compound & space group & case & functional & remark & principal fluorine-19 hyperfine coupling closest to zero [MHz] & principal fluorine-19 hyperfine coupling of intermediate magnitude [MHz] & ¹⁹F hyperfine A-tensor eigenvalue with the largest absolute value [MHz] & core spin-polarization component of the ¹⁹F isotropic HFCC [MHz] \\
\hline
monoclinic hafnia & P2$_1$/c & F$_\text{O}$-Si$_\text{Hf}$ pair, charge 0, spin 1/2, on the O site with 3 Hf at a mean 2.08 Å, about C1 symmetry, nucleus: F with 2 Hf at 2.07 to 2.19 Å, part of the defect, 2.54 Å from the atom with the most spin & HSE06 & in a test radical the isotropic part was over 25% off the all-electron value & 304 & 305 & 411 & -17.1 \\